First-principles data

| Crystal | Symmetry | Functional | Result |
|---|---|---|---|
| NaLiCuAs | Ama2 | DFT-r2SCAN | isotropic shear modulus μ (Hill approximation) 17.99 GPa; aggregate Young's modulus Y (VRH) 46.58 GPa; E_mix (ref. Na2CuAs and Li2CuAs, both Cmcm) 33.12 meV atom⁻¹; ν_VRH 0.294; polycrystalline P-wave velocity 4.056 km/s; speed of sound (shear waves, polycrystal) 2.189 km/s |
| Rh2SrZn | R-3m | PET-MAD-S 1.6 (machine-learned potential) | isotropic shear modulus μ (Hill approximation) 35.98 GPa; aggregate Young's modulus Y (VRH) 93.15 GPa; C11 211.5 GPa; C12 78.70 GPa; C13 16.06 GPa; C33 103.1 GPa |
| Ag3PTe4 | Pmn21 | DFT-PBEsol | isotropic shear modulus μ (Hill approximation) 13.08 GPa; aggregate Young's modulus Y (VRH) 35.78 GPa; ν_VRH 0.368; polycrystalline P-wave velocity 3.188 km/s; speed of sound (shear waves, polycrystal) 1.459 km/s; elastic-constant Debye temperature T_D 158.9 K |
| MgSb2Sn2 | Cmc2_1 | DFT-PBEsol | isotropic shear modulus μ (Hill approximation) 12.55 GPa; aggregate Young's modulus Y (VRH) 33.62 GPa; ν_VRH 0.340; polycrystalline P-wave velocity 2.908 km/s; speed of sound (shear waves, polycrystal) 1.433 km/s; elastic-constant Debye temperature T_D 158.8 K |
| CrAg3Se4 | P-43m | PET-OMat-S (machine-learned potential) | isotropic shear modulus μ (Hill approximation) 6.22 GPa; aggregate Young's modulus Y (VRH) 16.84 GPa; C11 31.73 GPa; C12 13.03 GPa; C44 4.70 GPa; ν_VRH 0.354 |
| GaNbO6Sr2 | I4/m | DFT-PBEsol | isotropic shear modulus μ (Hill approximation) 58.44 GPa; aggregate Young's modulus Y (VRH) 157.4 GPa; C11 288.4 GPa; C12 88.38 GPa; C13 125.3 GPa |
| MoO4Zn | C2/m | PET-OMat-S (machine-learned potential) | isotropic shear modulus μ (Hill approximation) 26.33 GPa; aggregate Young's modulus Y (VRH) 71.94 GPa; ν_VRH 0.366 |
| Fe2NiPt3 | P4/mmm | EAM (force field) | isotropic shear modulus μ (Hill approximation) 55.75 GPa; aggregate Young's modulus Y (VRH) 153.8 GPa; C11 313.3 GPa; C12 148.6 GPa; C13 195.2 GPa; C33 223.0 GPa |
| Na2LaYTe3S | Pm | PET-OMat-S (machine-learned potential) | isotropic shear modulus μ (Hill approximation) 14.62 GPa; aggregate Young's modulus Y (VRH) 36.35 GPa; maximum phonon frequency at Γ (simulation cell) 209.8 cm^-1; E_mix (ref. Na2LaYS4 and Na2LaYTe4, both P2/m) 32.01 meV atom⁻¹; ν_VRH 0.243; polycrystalline P-wave velocity 3.092 km/s |
| AlBi2O6Sc | P2_1/c | MACE-MPA-0 (machine-learned potential) | isotropic shear modulus μ (Hill approximation) 70.31 GPa; aggregate Young's modulus Y (VRH) 184.6 GPa; ν_VRH 0.313; polycrystalline P-wave velocity 5.709 km/s; speed of sound (shear waves, polycrystal) 2.980 km/s; elastic-constant Debye temperature T_D 430.2 K |
| CuIn2PSe2 | I-4m2 | SevenNet-0 (machine-learned potential) | isotropic shear modulus μ (Hill approximation) 21.00 GPa; aggregate Young's modulus Y (VRH) 55.66 GPa; C11 86.82 GPa; C12 31.42 GPa; C13 42.21 GPa; C33 72.33 GPa |
| I6KLaLiNa | R3 | DFT-PBEsol | isotropic shear modulus μ (Hill approximation) 4.61 GPa; aggregate Young's modulus Y (VRH) 12.42 GPa; C11 21.33 GPa; C12 12.70 GPa; C13 9.61 GPa; C33 17.53 GPa |
| C2HfNTi2 | P3m1 | PET-OMat-S (machine-learned potential) | isotropic shear modulus μ (Hill approximation) 169.3 GPa; aggregate Young's modulus Y (VRH) 413.4 GPa; C11 471.2 GPa; C12 138.7 GPa; C13 135.0 GPa; C33 462.2 GPa |
| Al2Ge3Nd2Si | P3m1 | MACE-MPA-0 (machine-learned potential) | isotropic shear modulus μ (Hill approximation) 23.83 GPa; aggregate Young's modulus Y (VRH) 64.04 GPa; maximum phonon frequency at Γ (simulation cell) 278.4 cm^-1; E_mix (ref. NdAlSi2 and NdAlGe2, both P-3m1) -3.509 meV atom⁻¹; ν_VRH 0.343; polycrystalline P-wave velocity 4.233 km/s |
| AgBCdHgSe4 | I-4 | DFT-PBEsol | isotropic shear modulus μ (Hill approximation) 19.32 GPa; aggregate Young's modulus Y (VRH) 52.64 GPa; C11 81.21 GPa; C12 54.55 GPa; C13 55.56 GPa; C33 80.68 GPa |
| CdHg2SSe2 | Cmc21 | DFT-PBEsol | isotropic shear modulus μ (Hill approximation) 14.65 GPa; aggregate Young's modulus Y (VRH) 40.32 GPa; ν_VRH 0.376; polycrystalline P-wave velocity 3.219 km/s; speed of sound (shear waves, polycrystal) 1.436 km/s; elastic-constant Debye temperature T_D 160.0 K |
| Al4Mo3Nb | I4mm | SevenNet-l3i5 (machine-learned potential) | isotropic shear modulus μ (Hill approximation) 42.68 GPa; aggregate Young's modulus Y (VRH) 117.4 GPa; maximum phonon frequency at Γ (simulation cell) 344.0 cm^-1; E_mix (ref. MoAl and NbAl, both P4/nmm) -22.27 meV atom⁻¹; ν_VRH 0.375; polycrystalline P-wave velocity 5.760 km/s |
| CaGePd2Si | I4mm | PET-OMAD-S (machine-learned potential) | isotropic shear modulus μ (Hill approximation) 34.48 GPa; aggregate Young's modulus Y (VRH) 92.61 GPa; C11 144.0 GPa; C12 52.27 GPa; C13 87.44 GPa; C33 158.4 GPa |
| Al5As3NSb | Cm | PET-OMAD-S (machine-learned potential) | isotropic shear modulus μ (Hill approximation) 39.70 GPa; aggregate Young's modulus Y (VRH) 100.9 GPa; ν_VRH 0.270; polycrystalline P-wave velocity 5.628 km/s; speed of sound (shear waves, polycrystal) 3.158 km/s; elastic-constant Debye temperature T_D 381.3 K |
| Ni6Si4Zr | P-6m2 | DFT-HSE06 | isotropic shear modulus μ (Hill approximation) 90.91 GPa; aggregate Young's modulus Y (VRH) 237.4 GPa; C11 306.4 GPa; C12 156.5 GPa; C13 144.8 GPa; C33 330.3 GPa |
| Sc5Se5Si | C2/m | MACE-MPA-0 (machine-learned potential) | isotropic shear modulus μ (Hill approximation) 47.20 GPa; aggregate Young's modulus Y (VRH) 112.5 GPa; ν_VRH 0.191; polycrystalline P-wave velocity 5.286 km/s; speed of sound (shear waves, polycrystal) 3.266 km/s; elastic-constant Debye temperature T_D 382.2 K |
| Sn2Te5 | C2/m | DFT-PBEsol | isotropic shear modulus μ (Hill approximation) 10.70 GPa; aggregate Young's modulus Y (VRH) 26.76 GPa; ν_VRH 0.251; polycrystalline P-wave velocity 2.264 km/s; speed of sound (shear waves, polycrystal) 1.305 km/s; elastic-constant Debye temperature T_D 134.4 K |
| half-Heusler AsIrTi | F-43m | DFT-PBEsol | isotropic shear modulus μ (Hill approximation) 66.44 GPa; aggregate Young's modulus Y (VRH) 178.2 GPa; C11 251.6 GPa; C12 154.0 GPa; C44 81.72 GPa; ν_VRH 0.341 |
| Ge3Pd4Pt2 | Amm2 | PET-OMat-S (machine-learned potential) | isotropic shear modulus μ (Hill approximation) 35.57 GPa; aggregate Young's modulus Y (VRH) 99.34 GPa; maximum phonon frequency at Γ (simulation cell) 232.0 cm^-1; ν_VRH 0.396; polycrystalline P-wave velocity 4.125 km/s; speed of sound (shear waves, polycrystal) 1.710 km/s |